Computed values

| Crystal | Space group | Case | Functional | Density of states N(E) averaged over approximately E$_{F}$ ± 0.2 eV [states/eV per atom] | Mean Fermi velocity ⟨v$_{F}$⟩ [10⁵ m/s] | ΔE vs. the undeformed cell [meV atom⁻¹] | Shear stress τ [GPa] |
|---|---|---|---|---|---|---|---|
| fluorite-type PtSn2 | Fm-3m | +2.25% shear strain between [110] and [001] | rev-vdW-DF2 | 0.378 | 8.671 | 1.045 | 0.576 |